We ran PBEsol+D3 on monoclinic Ga2AlP3 (space group Cm) (remark: doubtful: it includes the strain energy of another functional's geometry) and found that its formation energy from the elements is -0.45 eV atom⁻¹. When rhombohedral CoRh3As4S4 (space group R3) is calculated with PET-OMat-S (machine-learned potential), the formation energy from the elements is -0.56 eV atom⁻¹.